DFT results

LDA run on L12-ordered Fe3Pt finished: mean magnitude of the group velocity on the Fermi surface = 2.890 10⁵ m/s, spin polarisation in the vicinity of the Fermi level = -35.36 %, largest atomic spin magnetic moment = 2.603 μB; vs expt.: ordered moment = 2.7 μB (Cu3Au type, for Fe, 4.2 K, atomically ordered)
PET-OMat-S+D3(BJ) (machine-learned potential) run on TeAsCl in C2/m finished: lowest Γ-point phonon frequency excluding acoustic modes (imaginary reported as negative) = 50.75 cm^-1
LDA run on CsHI2 in I4/mcm finished: K0 = 13 GPa
r²SCAN+rVV10 run on InB2N3 in P6_3/m finished: mean atomic volume = 11.0 Å3/atom
HSE06 run on MgC2 in P42/mnm, +1.6% biaxial strain in the (001) plane finished: out-of-plane strain ε⊥ for the (001) orientation = -1.105 %
PET-OMat-S (machine-learned potential) run on TiW2Mo4Al in R3m, R3m order with 75% unlike pairs finished: enthalpy of formation = -0.07 eV atom⁻¹
SCAN+rVV10 run on AgGaSeSO8 in C2/m, 100% unlike-species pairs, C2/m ordering finished: enthalpy of formation = -1.25 eV atom⁻¹
PBEsol run on Hf6MnAsP in P-6, NM calculation (remark: doubtful) finished: energy relative to the FM-initialized state = 21.98 meV per Mn atom
MACE-MPA-0 (machine-learned potential) run on Y2AgCd in P4/mmm, under biaxial strain of +1.2% in the (001) plane finished: mean atomic volume = 25.6 Å3/atom
r²SCAN run on Ba5Hf4Se13 in I4/mmm finished: me* = 0.25 mₑ
PET-MAD-S 1.6+D3(BJ) (machine-learned potential) run on LaAlTeSe in Pm, [010] axis strained uniaxially by -1.5% finished: mean atomic volume = 27.2 Å3/atom
HSE06 run on Y4Au3Zn in P4/mmm, -3% biaxial strain in the (001) plane, other dimensions held finished: computed band-gap energy = 0.00 eV